gaseous SiH3F, name: fluorosilane; binary-encounter-Bethe (BEB) theory on G0W0 levels//ωB97X-D3(BJ) (remark: not checked against measurements); electron kinetic energy at the ionisation cross-section peak (E$_{peak}$) 82 eV
metallic silver (Fm$\bar{3}$m), freestanding 1.19 nm thick membrane with (111) surface orientation, made, 5 atomic layers thick, top surface covered by an ordered fluorine overlayer at 6.9 atoms nm⁻², T = 300 K, current ∥ [10$\bar{1}$]; r²SCAN (remark: not checked against measurements); ballistic conductance per width G/W at -0.2 eV relative to the Fermi level 9.91 G₀/nm; ballistic conductance per width G/W at -0.1 eV relative to the Fermi level 9.85 G₀/nm; ballistic conductance per width G/W at +0.1 eV relative to the Fermi level 10.1 G₀/nm; ballistic conductance per width G/W at +0.2 eV relative to the Fermi level 9.90 G₀/nm
SnF$_4$(001), reaction Sn* + 4 F* + 2 SiH4(g) → Sn vacancy + SnH2F2(g) + 2 SiH3F(g) at a top Sn atom (originally bonded to 6 F), lateral cell area of 1.65 nm²; rev-vdW-DF2//r²SCAN+rVV10 (remark: r2SCAN+rVV10 missed its lab check on which materials etch); overall reaction energy per atom removed 1.52 eV
amorphous Ga2O3, Ga atom (neighbours O at 1.81, 1.87, 1.88 and 1.93 Å; nearest metal Ga at 2.99 Å; 4.33 Å from the defect) at an O vacancy holding one H (charge 0; as H on metal; the missing O was bonded to 3 Ga; nearest metals Ga at 1.5 Å, Ga at 1.7 Å, Ga at 2.7 Å, Ga at 2.8 Å and Ga at 3.4 Å); r²SCAN (remark: a learned potential made the glass; this form is never the stable one in HSE06); s-channel spin population in the atom's projector augmented-wave sphere 0.005 electrons; l = 1 projected spin population in the atom's PAW augmentation sphere 0.004 electrons; n$_d$↑ − n$_d$↓ in the atom's PAW sphere 0.001 electrons
gaseous SbCl3(PH3), name: trichloro(phosphine)antimony; binary-encounter-Bethe (BEB) theory on G0W0 levels//ωB97X-D3(BJ) (remark: this method missed its lab check); peak electron-impact total ionization cross section (TICS) 20.1 Å²
the reaction Al(N(CH3)2)2(acac)* → Al(N(CH3)2)2* + acac* on Al-terminated Ni2Al3(10-11), acac: acetylacetonate; rev-vdW-DF2 (remark: the saddle has no imaginary mode on a rigid slab); aluminum-oxygen distance in the activated complex (bond being broken) 2.19 angstrom; net Bader charge of the adsorbate at the transition state -2.85 e; change in forward activation energy on including zero-point energy -0.06 eV
monoclinic HfO2 (P21/c), Nb on Hf's site next to Sc on Hf's site, charge +1, spin 1/2, about C1 symmetry, nucleus: O with 3 Hf at 2.05 to 2.20 Å, 2.61 Å from the atom with the most spin; HSE; a$_{iso}$(¹⁷O) -16.4 MHz; anisotropic ¹⁷O hyperfine coupling constant b (A∥ = a + 2b) -13.9 MHz; ¹⁷O C$_Q$ -1.89 MHz; η$_Q$ 0.80; Voronoi atomic spin population ρ 0.080 electrons; net s-electron spin within the atom's projector augmented-wave sphere 0.003 electrons
elemental silicon, Ru$_{\mathrm{i}}$, total spin moment of 1 μB in the +1 charge state and 2 μB in the 0 charge state; HISS (remark: from an extrapolated curve; such barriers missed their lab check, and real ones can be far lower); classical hole-capture energy barrier from the crossing of the configuration-coordinate curves, initial charge 0 0.15 eV